Calculated properties

crystal, symmetry, case, method, remark, result
tetragonal SiO2, "P41212, #92", "α-cristobalite structure, shear system (010)[100], remaining stresses zero", r2SCAN meta-GGA, not checked against measurements; in r2SCAN an instability sets in before the peak; the crystal gives way abruptly, engineering shear strain at the peak stress 56 %
acid hydrolysis of the Si–O bond in the SiGe cluster model SiH2(GeH3)-OH by aqueous H3O⁺, -, "plus 3 explicit H2O, etchant conc. 1 M, proceeding associatively", ωB97M-V/C-PCM//B3LYP-D4, "this method missed its lab check; the change with temperature is unreliable; probably too high, as the hydronium must stay beside the bond", "log10 of the Eyring rate per bond in s⁻¹ (80 °C, 1 mol/L of etchant) 4.6; log10 of the Eyring rate per bond in s⁻¹ (160 °C, 1 mol/L of etchant) 4.6"
amorphous Al2O3 with 7.2 F per nm², -, "Cl atom (bonded to Ta; Cl-Ta 2.33 Å) of intact adsorbed TaCl5, coverage 0.90 per nm²", r2SCAN ΔSCF on r2SCAN+rVV10 geometries, "not checked against measurements; one small patch, and a learned potential made the glass; the surface is metastable, as it has a lower form; a bond of the surface opens", "core-level Cl 2p3/2 binding-energy shift (relative to Cl bonded to Ta in gaseous TaCl5, a mean over 5 such atoms) -1.21 eV; initial-state part of the Cl 2p3/2 shift (relative to Cl bonded to Ta in gaseous TaCl5, a mean over 5 such atoms) -0.49 eV; final-state (screening) part of the Cl 2p3/2 shift (relative to Cl bonded to Ta in gaseous TaCl5, a mean over 5 such atoms) -0.72 eV"
bare InP(110), -, "reaction SiH3(NiPr2) → SiH3* + NiPr2* (dissociative adsorption), 1.47 nm² cell", rev-vdW-DF2//r2SCAN+rVV10, r2SCAN+rVV10 missed its lab check on barriers; a lower path may exist, activation barrier (from the adsorbed state) 1.17 eV; transition-state energy (relative to the separated reactants) 0.47 eV; reverse barrier 0.73 eV; overall barrier (largest rise from any state to a later one) 1.17 eV
"Sn(NMe2)4 adsorbed on hydroxylated monoclinic HfO2(001), with 7.6 bridging OH per nm²", -, "coverage 0.95 per nm², reacted: SnC8H25N4 (with H from the surface, on Hf and O)", ωB97M-V//r2SCAN+rVV10, not checked against measurements; other products may be lower, reactive adsorption energy from the gas (negative if exothermic) -2.54 eV
distorted cubic TaN(100) without adsorbates, -, "I atom (in I2Si; bonded to Si, and to Ta of the surface; one of 2 alike) of reacted SiI4 (split into I2Si (on Ta) and 2 × I (on Ta)), adsorbate coverage of 0.65 per nm²", r2SCAN+rVV10, "the thin slab distorts; the surface is metastable, as it has a lower form; other products may be lower", bond length I-Si 2.85 Å; bond length I-Ta (to the surface) 2.85 Å; height above the adsorbate-free surface's top heavy atom 2.3 Å
"bare CoSi2(111), ending in a Si-Co-Si trilayer", -, "recoil ejection of Si from the surface, kick along the outward normal to the Si atom, which has 3 Si-Si and 3 Si-Co bonds to the surface and is outermost, 1.10 nm² cell at 0 K", r2SCAN meta-GGA, -, mean length of its Si-Si bonds to the surface (before the kick) 2.60 Å; mean length of its Si-Co bonds to the surface (before the kick) 2.27 Å; Bader charge of the kicked Si (before the kick) 0.46 e; mean Bader charge of the Co bonded to it (before the kick) -1.13 e; mean Bader charge of the Si bonded to it (before the kick) 0.62 e
CH3F* → CH3* + F* on Al/Cu-terminated η2-CuAl(001) (axes b < c < a), -, -, harmonic transition-state theory on r2SCAN+rVV10//rev-vdW-DF2, the same calculation in rev-vdW-DF2 missed its lab check on barriers, "log10 of the forward rate constant in s⁻¹ (200 °C) 9.2; log10 of the forward rate constant in s⁻¹ (300 °C) 9.9; log10 of the forward rate constant in s⁻¹ (400 °C) 10.4; log10 of the backward rate constant in s⁻¹ (300 °C, per site at unit coverages) -14.3; log10 of the reaction probability per collision from the gas (300 °C) -1.4"
a regular Si-O bond near the interface of amorphous La2O3 on amorphous SiO2, -, "2.7 Å into the amorphous SiO2 from interface 1, total charge 0, reaction: Si-O + NH3 → Si-NH2 + H-O", RPBE + transition-state theory with a kT/h prefactor, one path at one site in one model; not checked against measurements, log10 of the zero-point-corrected forward rate per second (at 125 °C) -17.9; log10 of the zero-point-corrected forward rate per second (at 400 °C) -5.1; log10 of the zero-point-corrected reverse rate per second (at 125 °C) -20.9; log10 of the zero-point-corrected reverse rate per second (at 400 °C) -6.9
amorphous In-Ga-Zn oxide (In:Ga:Zn = 1:4:1), -, "Zn atom (bonded to 3 O and 1 H; to 4 O without the defect; 1.69 Å from the defect) at interstitial H (charge -1; as H on metal; nearest metals Zn at 1.7 Å, Zn at 1.7 Å, Ga at 2.6 Å, Ga at 3.1 Å and In at 3.3 Å)", HSE06 on r2SCAN geometries, "such values missed their lab check; a learned potential made the glass; usually not the lowest form at this charge; the sign means little, as η is near 1", quadrupole coupling C_Q of ⁶⁷Zn 11.2 MHz
interstitial germanium close to the interface of a HfO2/SiO2 bilayer on (001)-oriented Si0.75Ge0.25 biaxially strained to the Si lattice constant, -, "0.3 Å into the Si0.75Ge0.25 from interface 4, the lower (001) face of Si0.75Ge0.25 against SiO2, bonded to 3 Ge + 2 Si at charge +2, bonded to 1 Ge + 1 H + 1 Si at charge -1", HISS, one site in one model; shallow levels aren't counted; the defect moves or rebonds away from this site, stable charge across the gap of Si0.75Ge0.25 0.00 e
RP-phase Ba5Ti4O13, -, "stress-free, space group Fmm2, the ideal Ruddlesden-Popper cell's axes a ≤ b", DFT (PBEsol), not checked against measurements, mean polar displacement of Ti along a 0.101 Å; mean polar displacement of Ti along b 0.101 Å; mean polar displacement of Ti along c 0.000 Å
isolated Pb adatom on Rh(111), -, -, DFT (PBEsol), -, distance to the nearest Rh atom (at the easiest hop's saddle) 2.66 Å; height above the clean surface's outermost atom (at the easiest hop's saddle) 2.27 Å; Bader charge (at the easiest hop's saddle) 0.53 e; magnitude of its Hirshfeld spin moment (at the easiest hop's saddle) 0.00 μB
diamond cubic Si, -, "Ga_{Si}–Ni_{i} pair, charge 0, spin 1/2, about Cs symmetry, nucleus: Si with 1 Ni at 2.33 Å, 3 Si at 2.34 to 2.37 Å and 1 Ga at 2.55 Å, 2.33 Å from the atom with the most spin, mean of 2 alike", PBEsol on HSE06 geometries, the isotropic part lacks core polarization, isotropic ²⁹Si hyperfine coupling a -5.80 MHz; axial ²⁹Si hyperfine coupling b (A∥ = a + 2b) -8.37 MHz
polar orthorhombic HfO2 (space group Pca2_1) with 12.5% of the cations replaced by Sc and 6.25% by Mo, -, "stress-free, Hf26Sc4Mo2O64 SQS supercell, one configuration", DFT-LDA, not checked against measurements, lattice constant a 5.179 Å; lattice constant b 4.961 Å; lattice constant c 4.987 Å
Hf0.5Zr0.5O2/SiO2 on a (001)-oriented silicon substrate, -, O atom (bonded to 3 Zr at 2.02 to 2.45 Å and 1 Hf at 2.22 Å; 2.3 Å from the defect's centre; 2.7 Å into the amorphous Hf0.5Zr0.5O2 from the SiO2/Hf0.5Zr0.5O2 interface nearest the channel's lower face) at an O vacancy (charge +2; 0.9 Å into the amorphous Hf0.5Zr0.5O2 from the SiO2/Hf0.5Zr0.5O2 interface nearest the channel's lower face) in a stack, PBEsol ΔSCF on HSE06 geometries, atoms' shifts narrowly missed their lab check; one small model of the interface; includes a wider rearrangement of the stack; atoms move off their sites; a final state kept from drawing electrons into an empty level; includes this model's interface dipole, core-level O 1s binding-energy shift (relative to the mean line inside the amorphous SiO2 on the channel's upper face without the defect) -0.95 eV; initial-state part of the O 1s shift (relative to the mean line inside the amorphous SiO2 on the channel's upper face without the defect) 0.50 eV; final-state (screening) part of the O 1s shift (relative to the mean line inside the amorphous SiO2 on the channel's upper face without the defect) -1.45 eV
gaseous AlI2, -, name: aluminium diiodide, binary-encounter-Bethe (BEB) theory on G0W0 levels//ωB97X-D3(BJ), not checked against measurements, total electron-impact ionization cross section at 10 eV 0.322 Å²; total electron-impact ionization cross section at 12 eV 2.05 Å²; total electron-impact ionization cross section at 15 eV 5.14 Å²; total electron-impact ionization cross section at 20 eV 8.97 Å²; total electron-impact ionization cross section at 30 eV 13.0 Å²; total electron-impact ionization cross section at 50 eV 14.8 Å²
h-BN, "P63/mmc, #194", "B_{N}–Si_{B} pair, at the experimental lattice parameters, charge state -1", r2SCAN meta-GGA, -, Bader charge of B (one atom 3.1 Å from the defect's centre) 2.21 e; Bader charge of B (one atom 3.3 Å from the defect's centre) 2.21 e; Bader charge of B (mean over 2 atoms 3.6 Å from the defect's centre) 2.22 e
amorphous oxide of Ga and Zn in the atomic ratio 1:1, -, "Ga atom (bonded to 4 O; 3.08 Å from the defect) at an O vacancy holding two H (charge 0; as two H on metals; the missing O was bonded to 2 Ga and 1 Zn; nearest metals Ga at 1.7 Å, Ga at 2.9 Å, Ga at 3.1 Å, Zn at 3.6 Å and Ga at 3.7 Å)", LAK on r2SCAN geometries, such values missed their lab check; a learned potential made the glass; includes a lasting rearrangement of the glass, quadrupole coupling C_Q of ⁷¹Ga -15.4 MHz
cubic GaAs, -, "point defect Pt_{i}, charge-state-specific ground-state geometry", DD-r2SCAN, -, "relaxation volume (charge +1, Fermi level at the valence band top) 20.8 Å³; relaxation volume (charge +1, Fermi level at the conduction band bottom) 38.9 Å³; slope of the formation energy with tensile biaxial strain in the (001) plane (charge +1, Fermi level at the valence band top, minimum over orientations) -137 meV/%; slope of the formation energy with tensile biaxial strain in the (001) plane (charge +1, Fermi level at the valence band top, maximum over orientations) -97 meV/%; slope of the formation energy with tensile strain under uniaxial stress along [110] (charge +1, Fermi level at the valence band top, minimum over orientations) -81 meV/%; slope of the formation energy with tensile strain under uniaxial stress along [110] (charge +1, Fermi level at the valence band top, maximum over orientations) -35 meV/%"
gas-phase dissociation YCl2(NEt2) → YCl(NEt2) + Cl, -, -, B2GP-PLYP-D3(BJ)//ωB97X-D3(BJ), not checked against measurements, bond dissociation energy at 0 K 5.40 eV
diamond-cubic Ge, Fd-3m, "interstitial B, charge -1", DFT (PBEsol), "rough, as its electronic state depends on the k-points; the host's gap nearly or wholly closes in this functional; sensitive to a small gap between the defect's levels", on-site force constant of B (softest direction) 5.9 eV/Å²; on-site force constant of B (intermediate direction) 8.3 eV/Å²; on-site force constant of B (stiffest direction) 17.4 eV/Å²
C54 TiSi2(001)/bcc Ta(110) coincidence interface with C at a substitutional Si site, -, "substituting on the most compressed Si site, one solute atom per 1.18 nm², matched at 6:15 surface cells, rotated by 10.7°, Ta strained by 1.6% and 0.2%, with a the shortest axis and c the longest", r2SCAN meta-GGA, "not checked against measurements; an idealized interface, with no sites tried inside the Ta; it has split into two defects; the solute relaxes over 1 Å off that site", "segregation energy from its most stable form, off the lattice sites beside an empty Si site, in bulk TiSi2 (negative if bound) -3.37 eV"
gas-phase dissociative ionization e⁻ + LaH(OiPr)2 → LaH(OiPr)⁺ + OiPr + 2 e⁻, -, -, ωB97M-V//ωB97X-D3(BJ), not checked against measurements, thermochemical threshold energy at 0 K 9.91 eV
Si diffusion along the coincidence interface of Rh(111) with O-terminated α-quartz SiO2(0001), -, "matched at 13:4 surface cells, rotated by 13.9°, SiO2 strained by -1.5% and -1.5%", DFT (PBEsol), "the same calculation in r2SCAN missed its lab check; an idealized interface; metastable, as the host can rebuild around the defect", energy of the Si interstitial or interstitialcy above the most stable state of Si there 1.60 eV
rhombohedral perovskite LaAlO3, -, "In interstitial migration, path: the lowest for long-range travel within one plane, charge +1", HSE06 hybrid DFT, "rough, as the host's stress is far from linear; depends on the cell's size; a rival form or path lies close; not checked against measurements", lowest principal value of the saddle's elastic dipole less the ground state's orientation average (positive if it expands the crystal) -9.6 eV; middle principal value of the saddle's elastic dipole less the ground state's orientation average (positive if it expands the crystal) -0.3 eV; highest principal value of the saddle's elastic dipole less the ground state's orientation average (positive if it expands the crystal) 31.5 eV
reaction SiH2Cl2* → SiH2Cl* + Cl* on Ni-terminated δ-Ni2Si(100) (axes b < a < c) precovered with 5.7 Cl per nm², -, surface cell area 1.05 nm², r2SCAN+rVV10//rev-vdW-DF2, "not checked against measurements; the layer rearranges into a higher form than its reference, and a lower one may exist", reaction energy (each species adsorbed separately) -0.25 eV
W, Im-3m, "Pt migration by the vacancy mechanism, path: the lowest for long-range travel, on W's site, paired with a vacancy of W", DFT (PBEsol), this method missed its lab check, migration barrier at a hydrostatic volume change of -1.5% 1.769 eV; migration barrier at a hydrostatic volume change of +1.5% 1.709 eV; migration barrier at -2% biaxial strain in the (110) plane in the most favourable orientation 1.646 eV; migration barrier at +2% biaxial strain in the (110) plane in the most favourable orientation 1.614 eV; migration barrier at -1% strain under uniaxial stress along [100] in the most favourable orientation 1.729 eV; migration barrier at +1% strain under uniaxial stress along [100] in the most favourable orientation 1.717 eV
regular Si-Si bond with added H and F near the interface of SiO2 on Si(001) (model 3), -, 1.6 Å on the silicon side of interface no. 1, HISS, one site in one model; the passivant doesn't stay bonded at the defect; the defect moves or rebonds away from this site; not checked against measurements, binding energy (positive if bound) relative to a free H atom and a free F atom (charge +2 before and after) 6.99 eV
surface step WCl6* + H* → WCl5* + HCl* on Si-terminated tetragonal WSi2(112) with 7.2 H per nm² already adsorbed, -, surface cell area 1.24 nm², harmonic transition-state theory on r2SCAN+rVV10//rev-vdW-DF2, "the same calculation in rev-vdW-DF2 missed its lab check on clean surfaces' barriers; the layer rearranges into a higher form than its reference, and a lower one may exist; a ligand has nearly left the adsorbed molecule; may be too fast, as any rise to the separated fragments isn't counted", "log10 of the forward rate constant in s⁻¹ (200 °C, per site at unit coverages) -9.9; log10 of the forward rate constant in s⁻¹ (300 °C, per site at unit coverages) -5.8; log10 of the forward rate constant in s⁻¹ (400 °C, per site at unit coverages) -2.9"
Janus monolayer of SnS-type Sn2STe with the SnS half above and the SnTe half below, -, optimized from a polar starting geometry, HSE06 on r2SCAN+rVV10 geometries, not checked against measurements, valence band maximum relative to the vacuum above (at 0.82 of the way from Γ to X) -4.385 eV; conduction band minimum relative to the vacuum above (at 0.89 of the way from Γ to Y) -3.154 eV
bimolecular gas-phase exchange SiF4 + SiH(CH3)3 → SiHF3 + SiF(CH3)3, -, -, ωB97X-D3(BJ), -, "activation entropy at 298 K and 1 bar (from separated reactants, singlet path) -153.4 J/(mol K); zero-point contribution to the activation enthalpy (from separated reactants, singlet path) 4.0 kJ/mol"